Computed values

harmonic transition-state theory on RPBE//rev-vdW-DF2 run on dissociation of adsorbed cyclo[C(C)CHCHCHCH] into cyclo[C(C)CCHCHCH]* and H* on Ru(0001) finished: log10 of the forward rate constant in s⁻¹ (200 °C) = 5.0, log10 of the forward rate constant in s⁻¹ (300 °C) = 6.5, log10 of the forward rate constant in s⁻¹ (400 °C) = 7.5, log10 of the backward rate constant in s⁻¹ (300 °C, per site at unit coverages) = 8.3
harmonic transition-state theory on rev-vdW-DF2 run on reaction Rh(C2H4)2(Cp)* + H* → Rh(C2H4)2* + CpH* on Rh(111) precovered with 5.1 H per nm², supercell area of 1.57 nm² (remark: this method missed its lab check on clean surfaces' barriers; the barrier may be too low, as DFT didn't follow the whole path; DFT didn't follow the whole path; may be too fast, as any rise to the separated fragments isn't counted) finished: log10 of the forward rate constant in s⁻¹ (200 °C, per site at unit coverages) = 2.3, log10 of the forward rate constant in s⁻¹ (300 °C, per site at unit coverages) = 4.2, log10 of the forward rate constant in s⁻¹ (400 °C, per site at unit coverages) = 5.6